[MACE-MPA-0 (machine-learned potential)] L10 iron platinum, (110)-oriented surface, 7.6 Å thick layer: surface energy = 2.03 J m-2
[LDA] tetragonal PbSn₄Se₅ (I4/mmm, #139), (110)-oriented surface, 6.0 Å thick layer: surface energy = 0.22 J m-2
[MACE-MPA-0 (machine-learned potential)] rhombohedral CoPt₂NiSi₂ (R3m, #160), (112̄0)-oriented surface, 3.9 Å thick layer: surface energy = 1.60 J m-2
[PBE] cubic nickelous oxide (NiO) (Fm3̄m, #225), (001)-oriented surface, 8.4 Å thick layer (remark: not the ground state; doubtful): surface energy = 0.61 J m-2
[PBEsol] hexagonal Cu₃Sn (P6₃/mmc, #194), (0001)-oriented surface, 6.4 Å thick layer: surface energy = 1.15 J m-2
[SCAN] monoclinic copper germanium selenide (Cu₂GeSe₃) (Cc, #9), (010)-oriented surface, 11.8 Å thick layer (remark: doubtful: it includes the strain energy of another functional's geometry): surface energy = 0.42 J m-2
[PET-OMat-S (machine-learned potential)] orthorhombic InAl₂P₂As (Imm2, #44), (100)-oriented surface, 4.0 Å thick layer: surface energy = 0.57 J m-2
[PBEsol] GaAlN2 (Pmn21), (100) surface, 6.3 Å film: surface energy = 2.13 J m-2